With scalar-relativistic LDA, we obtain for the isolated neutral Li–Sb diatomic system (lowest electronic state found, head-on collision, by centre-of-mass energy) (remark: not checked against measurements) a r_min at 1000 eV of 0.334 angstrom and a r_min at 3000 eV of 0.2019 angstrom.
Calculations on the dissociation of adsorbed CH3C(CH)OH into adsorbed CH3C(C)OH and H on Ru(0001) with RPBE//rev-vdW-DF2 yield an activation barrier relative to the adsorbed reactant of 0.06 eV.
With optB88-vdW//rev-vdW-DF2, we obtain for *HN(CH3)2 → *N(CH3)2 + *H on Mo5Si3(110) (Si-terminated) (remark: the same calculation in rev-vdW-DF2 missed its lab check) an activation barrier relative to the adsorbed reactant of 0.86 eV and a transition-state energy relative to the gas-phase reactant of -0.28 eV.
With r2SCAN+rVV10, we obtain for an unsupported (101) nanosheet comprising 8 cationic layers of orthorhombic Pca21-ZrO2 (polar axis c, with 1 × (O replaced by 2 F) on each face per 37 Å² cell, faces named by its polarization as cut) (remark: not checked against measurements; the film left that phase as it relaxed, and what it became depends on the search) an effective coordination number in cation layer 1, counted from the positively polarized surface of 5.8, an effective coordination number in cation layer 2, counted from the positively polarized surface of 6.4, an effective coordination number in cation layer 3, counted from the positively polarized surface of 6.7, an effective coordination number in cation layer 4, counted from the positively polarized surface of 6.7, an effective coordination number in cation layer 5, counted from the positively polarized surface of 6.7 and an effective coordination number in cation layer 6, counted from the positively polarized surface of 6.7.
Calculations on an O atom (bonded to 2 In and 1 Zn; to 2 In, 1 Ga and 1 Zn without the defect; 2.33 Å from the defect) at an O vacancy (charge +2; the missing O was bonded to 2 In and 1 Zn; nearest metals Zn at 2.0 Å, In at 2.4 Å, In at 2.5 Å, In at 3.4 Å and In at 3.5 Å) in a-InGaZnO (In:Ga:Zn = 5:1:3) with HSE06 on r2SCAN geometries (remark: such values missed their lab check; a learned potential made the glass) yield a nuclear quadrupole coupling constant C_Q of ¹⁷O of 4.56 MHz.
Calculations on an isolated pair of neutral Mg and Tc atoms (lowest electronic state found, the interaction energy over the bare nuclei's repulsion) with scalar-relativistic r2SCAN (remark: not checked against measurements; r2SCAN's free Tc atom has a configuration that isn't the lowest in CCSD(T)) yield a screening function at an interatomic distance of 1.5 Å of 0.00232, a screening function at an interatomic distance of 1.6 Å of 0.00161, a screening function at an interatomic distance of 1.8 Å of 0.000711, a screening function at an interatomic distance of 2 Å of 0.000240, a screening function at an interatomic distance of 2.2 Å of 1.92e-05 and a screening function at an interatomic distance of 2.4 Å of -0.000170.
With scalar-relativistic r2SCAN, we obtain for an isolated pair of neutral C and Ru atoms (lowest electronic state found, positive if the Ru end is positive) a dipole moment at a separation of 0.15 Å of 0.01 D, a dipole moment at a separation of 0.2 Å of -2.00 D, a dipole moment at a separation of 0.25 Å of 1.60 D, a dipole moment at a separation of 0.3 Å of 1.21 D, a dipole moment at a separation of 0.35 Å of 0.24 D and a dipole moment at a separation of 0.4 Å of -0.90 D.
With ωB97M-V//ωB97X-D3(BJ), we obtain for the gas-phase dissociative electron attachment e⁻ + NbCl4(SMe) → NbCl3(SMe)⁻ + Cl (remark: not checked against measurements) a 0 K thermochemical limit for the reaction of 0.54 eV.